Simulation summary

DFT-LDA gives a neutral As vacancy defect (site 2 of 4) in In₆PAs₄Sb (P3m1, trigonal) (36-atom cell, chemical potentials of the pure elements) (remark: doubtful: it includes the strain energy of another functional's geometry) a ΔEf of 2.64 eV. DFT (PBEsol) gives a neutral Ru vacancy defect in RuIr₃ (Pm3̄m, cubic) (32-atom simulation cell, Ru-rich chemical potentials) a ΔEf of 1.84 eV. DFT (PBEsol) gives a neutral Sc antisite on the In site (site 3 of 3) in ordered Sc₀.₂₅In₀.₃₇₅Ga₀.₃₇₅N (P3m1, trigonal) (48-atom cell, chemical potentials of the pure elements) a ΔEf of -3.53 eV. r2SCAN meta-GGA predicts that a neutral Cs vacancy defect in CsPbI₃ (Cmcm, orthorhombic) (30-atom cell, chemical potentials of the pure elements) has a ΔEf of 4.41 eV. HSE06 hybrid DFT gives a neutral Sr vacancy defect in Sr₂AuSb (P4/mmm, tetragonal) (32-atom cell, chemical potentials of the pure elements) (remark: doubtful: it includes the strain energy of another functional's geometry) a ΔEf of 2.57 eV. HSE06 hybrid DFT gives a neutral Ca vacancy defect (site 1 of 3) in Ca₅Mg₄Al (P4/mmm, tetragonal) (40-atom cell, chemical potentials of the pure elements) (remark: doubtful: it includes the strain energy of another functional's geometry) a ΔEf of 1.20 eV. MACE-MPA-0 (machine-learned potential) gives a neutral Ga vacancy defect (11-fold site) in BaNi₄Ga₆ (P6̄m2, hexagonal) (33-atom cell, chemical potentials of the pure elements) a ΔEf of 1.98 eV. DFT (PBEsol) predicts that a neutral Ta vacancy defect in HfTa₂Si₂ (P4/mbm, tetragonal) (30-atom cell, chemical potentials of the pure elements) has a ΔEf of 2.99 eV.